Calculated properties

* Ni2Si in Pnma, freestanding [100]-oriented nanowire, 0.64 nm in diameter,, 15 atoms per unit cell, composition Ni10Si5: r2SCAN broken-bond fraction of the ideal bulk-truncated structure (bulk bonds ≤ 2.78 Å) 36 %, fraction of undercoordinated atoms in the ideal bulk-cut structure 87 %
* HfAl3 in I4/mmm, freestanding [100]-oriented nanowire, 1.49 nm in diameter,, D022, Al30Hf10 per repeat unit, i.e. 40 atoms: r2SCAN broken-bond fraction of the ideal bulk-truncated structure (bulk bonds ≤ 3.33 Å) 20 %, fraction of undercoordinated atoms in the ideal bulk-cut structure 60 %
* Pd2Al3 in P-3m1, free-standing 0.58 nm diameter [2-1-10] nanowire, 7 atoms per repeat, as Al4Pd3: r2SCAN broken-bond fraction of the ideal bulk-truncated structure (bulk bonds ≤ 3.08 Å) 39 %, fraction of undercoordinated atoms in the ideal bulk-cut structure 100 %